Task: estimate the hybrid DFT (HSE06) result for the Mn₃Ga₄ (101̄1) surface (No. 166) (film thickness 3.5 Å).
Answer: highest spin moment of any atom 4.250 μB

Q: What does DFT (r2SCAN) give for a (100)-oriented film of HfWTi₂O₈ (film thickness ca. 10 Å, Miller indices {100} in the underlying tetragonal lattice, S substitution at the outermost O positions)?
A: The highest spin moment of any atom is 0.748 μB.

Q: What does DFT-LDA give for neutral antisite Al on the As sublattice (AlAs) (site 4 of 4) in Ga₃Al₂PAs₄ (No. 1) (periodic cell with 30 atoms)?
A: The highest spin moment of any atom is 0.000 μB.

Task: estimate the DFT (r2SCAN) result for the Sc₃RhCo₂ (101) surface (No. 123) (film thickness 8.9 Å).
Answer: highest spin moment of any atom 1.720 μB